Simulation summary

the aqueous reaction NH3 + SiH2(GeH3)2 → SiH2(NH2)(GeH3) + GeH4, undissociated molecules at 1 mol/L in pure water, no explicit solvent
functional: ωB97M-V/SMD//B3LYP-D4
remark: checked against only a few measurements
reaction free energy at 25 °C: -20.3 kJ/mol
electronic energy change of the reaction: -11.3 kJ/mol

wurtzite GaN with Zn on 8.33% of the cation sites and Si on 8.33% of the cation sites, stress-free, one quasi-random Ga40Zn4Si4N48 cell
functional: r2SCAN
remark: not checked against measurements
static dielectric tensor component ε_11 = ε_22 at constant strain (3 ∥ c): 9.87
static dielectric constant along c at fixed strain: 10.99

surface reaction Ni(TMEDA)Cl2(ads) + AlI2(ads) → Ni(TMEDA)Cl(ads) + AlClI2(ads) on NiAl(110) with Al/Ni termination, tmeda: tetramethylethylenediamine
functional: harmonic transition-state theory on RPBE//rev-vdW-DF2
remark: further bonds break past the saddle
log10 of the forward rate constant in site⁻¹ s⁻¹ at 200 °C and unit coverages: 10.5
log10 of the forward rate constant in site⁻¹ s⁻¹ at 300 °C and unit coverages: 10.9
log10 of the forward rate constant in site⁻¹ s⁻¹ at 400 °C and unit coverages: 11.2

monoclinic HfO2 in P21/c, B on Hf's site, charge -1, B relaxed off the site, like an interstitial beside a vacancy
functional: HSE06
interatomic distance between B and the closest of the hafnium atoms neighboring it or its unrelaxed position: 2.53 Å
k_stretch(B–Hf) for the Hf closest to B among those adjacent to it or to its initial site: 8.0 eV/Å²
d(B–O) for the 4th closest O atom among the neighbours of B and of its initial site: 3.11 Å
longitudinal spring constant between boron and its 4th nearest oxygen atom among the neighbors of its relaxed and initial positions: -1.0 eV/Å²
d(B–O) for the 5th closest O atom among the neighbours of B and of its initial site: 3.23 Å
longitudinal spring constant between boron and its 5th nearest oxygen atom among the neighbors of its relaxed and initial positions: -0.9 eV/Å²

wurtzite AlN with Nd on 33.3% of the cation sites, stress-free, one quasi-random Al32Nd16N48 cell
functional: PBEsol
open-circuit LA velocity along c, v_L^D: 6.89 km/s

Si in Fd-3m, cubic, under (111)[1-10] shear, all other stress components relaxed
functional: r2SCAN
volume strain ε_V under 1.4% applied shear strain: 0.0 %
volume strain ε_V under 3.5% applied shear strain: 0.0 %
volume strain ε_V under 7% applied shear strain: -0.1 %
volume strain ε_V under 10.5% applied shear strain: -0.3 %
volume strain ε_V under 14% applied shear strain: -0.5 %
volume strain ε_V under 17.5% applied shear strain: -1.0 %

β-Si3N4, P_N defect, q = -1, S = 1/2, 3-fold coordinated N site with a mean Si–N distance of 1.74 Å, approximate C1 symmetry
functional: DD-PBE0 on HSE06 geometries
remark: this charge is never the stable one
total spin population on the N atoms: 0.36 electrons
total spin population on the P atoms: 0.01 electrons
total spin population on the Si atoms: 0.64 electrons

initially clean Cu(111) after adsorption of 6.1 F atoms per nm², periodic surface cell, 0.66 nm² in area
functional: r²SCAN+rVV10
back-bond scission count per cell: 0.0

amorphous Al2O3 with 7.2 OH/nm², reaction O-H* + Mo(NtBu)2(NMe2)2 → O-Mo(NtBu)2(NMe2)* + HNMe2 (Mo(NtBu)2(NMe2)2 = bis(tert-butylimido)bis(dimethylamido)molybdenum) at a full inhibitor layer of ethanol (bound by EtOH + OH* → C2H5O* + H2O; 5.4 per nm²), 1.11 nm² surface unit cell, gas-phase pressure of 10 Pa
functional: transition-state theory on HSE06-D3(BJ)//r²SCAN+rVV10
remark: not checked against measurements; a surface atom is drawn up, over an unknown barrier; an unconfirmed saddle; crowded by its periodic images; one patch of a glass that a learned potential made; the separated products may be too high; the slab has a lower form; with estimated vibrations
log₁₀ of the net reaction rate per surface site (s⁻¹) at 150 °C, side reactions ignored: -30.4
log₁₀ of the net reaction rate per surface site (s⁻¹) at 250 °C, side reactions ignored: -25.7
log₁₀ of the net reaction rate per surface site (s⁻¹) at 350 °C, side reactions ignored: -22.5

interstitial Mo in organosilicate glass (SiCOH) with a CH3/Si ratio of 2/3, defect charge 0, energetically preferred site of each cell, arithmetic mean over cells
functional: r2SCAN
remark: the glass is a bond-switching model
Bader charge of Mo: 1.01 e
spin moment of the whole cell (N↑ − N↓): 4 μ_B

the gas-phase dissociative ionization e⁻ + ZnMe(OAc) → Zn(OAc)⁺ + CH3 + 2 e⁻
functional: PBE0-D3(BJ)//ωB97X-D3(BJ)
remark: not checked against measurements
0 K thermochemical limit for the reaction: 11.04 eV

the gas-phase ligand exchange NiCl2 + AlH3 → NiHCl + AlH2Cl
functional: collision-limit rate theory on r²SCAN-D4//ωB97X-D3(BJ)
remark: not checked against measurements; no saddle was found, and the real rate may be far lower; the pair may be trapped as a complex
log10 of an upper limit on the rate constant (cm³ molecule⁻¹ s⁻¹) at 100 °C in the high-pressure limit: -9.4
log10 of an upper limit on the rate constant (cm³ molecule⁻¹ s⁻¹) at 200 °C in the high-pressure limit: -9.3
log10 of an upper limit on the rate constant (cm³ molecule⁻¹ s⁻¹) at 300 °C in the high-pressure limit: -9.3
log10 of an upper limit on the rate constant (cm³ molecule⁻¹ s⁻¹) at 400 °C in the high-pressure limit: -9.2

HfMoSi in Pnma, orthorhombic, r2SCAN-relaxed structure, b < a < c
functional: HSE06
specific Sharvin conductance, (001) plane: 0.314 ×10¹⁵ S/m²
specific Sharvin conductance, (100) plane: 0.320 ×10¹⁵ S/m²
specific Sharvin conductance, (010) plane: 0.278 ×10¹⁵ S/m²
specific Sharvin conductance, (110) plane: 0.292 ×10¹⁵ S/m²
specific Sharvin conductance, (101) plane: 0.314 ×10¹⁵ S/m²
specific Sharvin conductance, (011) plane: 0.282 ×10¹⁵ S/m²

amorphous AlN, one H2 molecule, at one cell's lowest site, centred 2.04 Å from the nearest atom of the undisturbed glass, closest contact H to N 2.19 Å
functional: r²SCAN on r²SCAN+rVV10 geometries
remark: not checked against measurements; a learned potential made the glass; bonds of the glass change; for the intact gas, which may also react with the glass
incorporation energy relative to the isolated gas species (negative if bound): 0.42 eV

Ru in Fm-3m, Sn on Ru's site at the coherent twin boundary on (111)
functional: r2SCAN
remark: not checked against measurements; the reference site may not be converged
ΔE_seg (site adjacent to the fault plane, nearest position, negative = segregation favored): 0.407 eV
E_seg at the most stable site near the fault, negative for binding: -0.044 eV

gas-phase dissociative ionization e⁻ + HNEt2 → NHEt + C2H5⁺ + 2 e⁻, parent molecule: diethylamine
functional: ωB97M-V//ωB97X-D3(BJ)
0 K thermochemical limit for the reaction: 11.43 eV

amorphous Ta2O5 with 4.7 OH per nm², carrying the product of O-H* + MoF6 → O-MoF5* + HF, H2 adsorbed, 1.27 nm² cell, gas at 10 Pa
functional: transition-state theory on optB88-vdW//r²SCAN+rVV10
remark: not checked against measurements; one patch of a glass that a learned potential made; the precursor's own reaction is doubtful; the slab has a lower form
log10 of the fractional coverage of physisorbed or chemisorbed intact molecules in equilibrium with the gas at 250 °C, not counting reactions: -7.6

4-formula-unit SrTiO3 perovskite supercell with 1 Sc substituted for Ti and 1 F for O, lowest-energy config. found, stress = 0, SG P1, pseudocubic a ≤ b ≤ c
functional: PBEsol
remark: not checked against measurements
cell parameter a: 3.890 Å
b lattice parameter: 3.947 Å
c-axis lattice constant: 3.962 Å
V/Z: 60.85 Å^3
average cation–anion–cation bond angle between linked octahedra: 166.8 degrees
maximum deviation from 90° of the angles between lattice vectors: 0.1 degrees

Cu vacancy on Al-terminated C2/m CuAl(11-1), reconstructed within the 1×1 surface cell to the lowest energy found, bulk cell angle β = 125°
functional: r²SCAN + transition-state theory with r²SCAN vibrations
remark: this method missed its lab check on pure metals' adatoms; its lowest form is Al vacancy plus Al on Cu's site; a lower path may exist; this form of the face wouldn't be stable in equilibrium
decimal logarithm of the defect diffusivity in cm²/s for surface migration along [1-10] at 300 °C: -14.0

polar orthorhombic (Pca21) Hf0.5Zr0.5O2 with Y on 6.25% of the cation sites, Sc on 6.25% of the cation sites and compensating vacancies on 3.12% of the O sites, stress-free, one quasi-random Hf14Zr14Y2Sc2O62 cell, single domain, axis 1 the long one and 3 along the polarization as counted from fluorite
functional: r2SCAN
remark: not checked against measurements; the polar phase is strongly distorted
elastic constant C44: 62 GPa
elastic constant C55: 39 GPa
elastic constant C66: 75 GPa

amorphous ZrO2 on amorphous Al2O3, O atom (bonded to 1 H at 0.98 Å and 2 Al at 1.77 to 1.92 Å; bonded to the added H; 2.6 Å into the amorphous Al2O3 from the interface) at interstitial H (charge +1; 1.6 Å into the amorphous Al2O3 from the interface) in a stack
functional: PBEsol ΔSCF on HSE06 geometries
remark: atoms' shifts narrowly missed their lab check; one small model of the interface; includes this model's interface dipole
O 1s BE shift (reference: mean peak position inside the amorphous ZrO2, defect absent): 2.60 eV
O 1s core-level shift in the initial-state approximation, relative to the average for atoms inside the amorphous ZrO2 in the absence of the defect: 1.08 eV
O 1s CLS, screening part (ref. mean line inside defect-free a-ZrO2): 1.52 eV

amorphous In-Ga-Zn oxide (In:Ga:Zn = 3:2:1), O atom (bonded to 2 In and 1 Ga; 2.37 Å from the defect) at interstitial H (charge -1; as a hydroxyl; nearest metals Zn at 2.5 Å, Ga at 2.5 Å, In at 2.7 Å, In at 2.8 Å and Ga at 3.0 Å)
functional: r2SCAN
remark: such values missed their lab check; a learned potential made the glass; metals trap two of the electrons, and in HSE06 such forms are almost never as stable as charge +1
NQCC C_Q for ¹⁷O: 5.24 MHz
η (EFG): 0.42

(2×1) Si0.5Ge0.5(100) with one fluorine atom chemisorbed on each atom of the surface dimers, etch step (*GeF)(*Si)2SiF + HF(g) → (*Si)2SiF2 + *GeHF (HF breaking the Si-Ge dimer bond), Si site with initial bond lengths Si–F 1.60 Å, Si–Si 2.35 and 2.36 Å, Si–Ge 2.47 Å, cleavage of the 2.47 Å bond, 1.22 nm² surface cell
functional: r²SCAN+rVV10
remark: one random arrangement of the alloy
change in the slab's outward dipole per simulation cell on going from the unreacted surface to the saddle point: 0.23 e Å
Hirshfeld charge on the reacting Ge atom at the transition state: 0.12 e
Hirshfeld charge on the reacting Si atom at the transition state: 0.27 e
Hirshfeld charge on the reacting F atom at the transition state: -0.02 e
Hirshfeld charge on the reacting H atom at the transition state: 0.15 e
out-of-plane dipole change per cell with the reaction products still adsorbed (relative to the surface before reaction, positive outwards): 0.22 e Å

gaseous InMe2(SiCl3), name: dimethyl(trichlorosilyl)indium
functional: binary-encounter-Bethe (BEB) theory on Hartree-Fock orbitals with an ωB97M-V threshold
remark: not checked against measurements
total electron impact ionisation cross-section at 70 eV: 21.5 Å²
total electron impact ionisation cross-section at 100 eV: 20.8 Å²
total electron impact ionisation cross-section at 200 eV: 16.4 Å²
total electron impact ionisation cross-section at 500 eV: 9.59 Å²
total electron impact ionisation cross-section at 1000 eV: 5.82 Å²

4H-SiC in P63mc, hexagonal, W_i defect, 4H polytype, charge +3, spin 1/2, about Cs symmetry, nucleus: W with 6 C at 1.98 to 2.48 Å and 5 Si at 2.25 to 2.50 Å, part of the defect and with the most spin
functional: HSE06
remark: transition-metal guests' couplings missed their lab check; the orbital term is left out, and may be large; the isotropic part lacks core polarization; in a test radical the isotropic part was over 25% off the all-electron value
anisotropic ¹⁸³W hyperfine coupling constant b (A∥ = a + 2b): -16.7 MHz

activated complex of the gas-phase reaction between SiCl(CH3)3 and B(OH)(OSiH3)2 yielding Si(CH3)3(OB(OSiH3)2) and HCl, singlet path; second reactant: a molecular model of boron's hydroxyl; surface modeled: silica
functional: ωB97X-D3(BJ)
breaking silicon–chlorine bond distance: 2.41 Å
Mayer bond order of the breaking Si–Cl bond: 0.65
breaking hydrogen–oxygen bond distance: 0.99 Å
Mayer bond order of the breaking H–O bond: 0.78
bond-forming Si···O distance: 2.12 Å
Mayer bond order (MBO) of the Si–O bond being formed: 0.40

amorphous indium gallium zinc oxide with an atomic ratio of In:Ga:Zn = 4:1:1, In atom (bonded to 6 O at 2.06 to 2.39 Å), melt-quench model no. 2, without defects
functional: r²SCAN with semicore states
remark: such values missed their lab check, which had only other elements; a learned potential made the glass
C_Q(¹¹⁵In): -191 MHz

GaN in the P63mc structure containing 9.2×10²⁰ tellurium impurities per cubic centimeter on 2.08% of the nitrogen lattice positions, periodic neutral impurities, r2SCAN lattice of the undoped host, spin-orbit coupling neglected
functional: LAK on r²SCAN geometries
remark: the same calculation in HSE06 missed its lab check
E_F − E_V: 3.667 eV
blue shift of the absorption edge: 1.123 eV
electron optical mass: 0.432 mₑ
unscreened plasma frequency: 1.71 eV

isolated neutral Ag–Os diatomic system, spin-polarized (unrestricted), lowest state found
functional: scalar-relativistic r²SCAN
remark: spin-contaminated, so the true ground state's may differ
number of unpaired electrons (n_α − n_β) at r = 0.6 Å: 1

zinc blende AlN with Mg on 33.3% of the cation sites and Ta on 16.7% of the cation sites, stress-free, one quasi-random Al24Mg16Ta8N48 cell
functional: r²SCAN+rVV10
remark: not checked against measurements
energy difference from the wurtzite phase, E − E_wurtzite: 91.9 meV per formula unit

TiN in Fm-3m, cubic, under [111] uniaxial tensile stress
functional: RPBE
remark: not checked against measurements; in r2SCAN an instability sets in before the peak
engineering tensile strain at peak stress: 42.5 %

single nitrogen vacancy close to the hBN/1L MoS2 heterointerface, 1.8 Å into the h-BN from interface 1, at a site bonded to 3 B
functional: r²SCAN+rVV10
remark: one site in one model; shallow levels aren't counted
stable net charge for a Fermi energy anywhere between the band edges of the MoS2 monolayer: 1 e